DFT (r2SCAN) predicts that AgCuF3 (P-1) has a vibrational free energy F_vib at T = 50 K of 38 meV atom⁻¹, a vibrational free energy F_vib at T = 100 K of 34 meV atom⁻¹, a vibrational free energy F_vib at T = 200 K of 16 meV atom⁻¹, a vibrational free energy F_vib at T = 298 K of -12 meV atom⁻¹, a vibrational free energy F_vib at T = 600 K of -140 meV atom⁻¹ and a vibrational free energy F_vib at T = 1000 K of -369 meV atom⁻¹.

r2SCAN+U gives monoclinic Cr1 F4 Mn1 (P2_1/c) a vibrational free energy F_vib at T = 50 K of 46 meV atom⁻¹, a vibrational free energy F_vib at T = 100 K of 44 meV atom⁻¹, a vibrational free energy F_vib at T = 200 K of 31 meV atom⁻¹, a vibrational free energy F_vib at T = 298 K of 8 meV atom⁻¹, a vibrational free energy F_vib at T = 600 K of -101 meV atom⁻¹ and a vibrational free energy F_vib at T = 1000 K of -304 meV atom⁻¹.

DFT (r2SCAN) gives tetragonal N2 Pt1 Sr2 (I4/mmm) a vibrational free energy F_vib at T = 50 K of 44 meV atom⁻¹, a vibrational free energy F_vib at T = 100 K of 40 meV atom⁻¹, a vibrational free energy F_vib at T = 200 K of 23 meV atom⁻¹, a vibrational free energy F_vib at T = 298 K of -4 meV atom⁻¹, a vibrational free energy F_vib at T = 600 K of -126 meV atom⁻¹ and a vibrational free energy F_vib at T = 1000 K of -346 meV atom⁻¹.

r2SCAN+rVV10 predicts that Ag2S (P21212) has a vibrational free energy F_vib at T = 50 K of 23 meV atom⁻¹, a vibrational free energy F_vib at T = 100 K of 16 meV atom⁻¹, a vibrational free energy F_vib at T = 200 K of -12 meV atom⁻¹, a vibrational free energy F_vib at T = 298 K of -51 meV atom⁻¹, a vibrational free energy F_vib at T = 600 K of -214 meV atom⁻¹ and a vibrational free energy F_vib at T = 1000 K of -489 meV atom⁻¹.

r2SCAN+rVV10 predicts that HfGeTe (P4/nmm) has a vibrational free energy F_vib at T = 50 K of 26 meV atom⁻¹, a vibrational free energy F_vib at T = 100 K of 21 meV atom⁻¹, a vibrational free energy F_vib at T = 200 K of 0.0 meV atom⁻¹, a vibrational free energy F_vib at T = 298 K of -33 meV atom⁻¹, a vibrational free energy F_vib at T = 600 K of -177 meV atom⁻¹ and a vibrational free energy F_vib at T = 1000 K of -427 meV atom⁻¹.

r2SCAN+rVV10 predicts that β-CuAlCl4 has a vibrational free energy F_vib at T = 50 K of 36 meV atom⁻¹, a vibrational free energy F_vib at T = 100 K of 31 meV atom⁻¹, a vibrational free energy F_vib at T = 200 K of 9 meV atom⁻¹, a vibrational free energy F_vib at T = 298 K of -22 meV atom⁻¹, a vibrational free energy F_vib at T = 600 K of -160 meV atom⁻¹ and a vibrational free energy F_vib at T = 1000 K of -401 meV atom⁻¹.

r2SCAN+rVV10 gives trigonal Br6 Mg1 Rb1 Sc1 (P-31c) a vibrational free energy F_vib at T = 50 K of 21 meV atom⁻¹, a vibrational free energy F_vib at T = 100 K of 13 meV atom⁻¹, a vibrational free energy F_vib at T = 200 K of -17 meV atom⁻¹, a vibrational free energy F_vib at T = 298 K of -58 meV atom⁻¹, a vibrational free energy F_vib at T = 600 K of -227 meV atom⁻¹ and a vibrational free energy F_vib at T = 1000 K of -512 meV atom⁻¹.

DFT (r2SCAN) predicts that trigonal B1 O5 Si1 Y1 (P3_1) has a vibrational free energy F_vib at T = 50 K of 100 meV atom⁻¹, a vibrational free energy F_vib at T = 100 K of 99 meV atom⁻¹, a vibrational free energy F_vib at T = 200 K of 93 meV atom⁻¹, a vibrational free energy F_vib at T = 298 K of 82 meV atom⁻¹, a vibrational free energy F_vib at T = 600 K of 17 meV atom⁻¹ and a vibrational free energy F_vib at T = 1000 K of -118 meV atom⁻¹.